First-principles data

With r2SCAN on r2SCAN+rVV10 geometries, we obtain for a surface Hf atom (bonded to 6 O, and to Cl of the adsorbate; 1.4 Å below the adsorbate-free surface's top heavy atom) beside intact adsorbed SiMe2Cl2 on amorphous HfO2 with 6.7 OH per nm² (coverage 0.84 per nm²) (remark: one small patch, and a learned potential made the glass; at best metastable, as a reacted form is lower; a bond of the surface opens) a Bader charge of Hf (ground state) of 2.66 e and a Bader charge of Hf (with the core hole, counting its charge) of 2.80 e.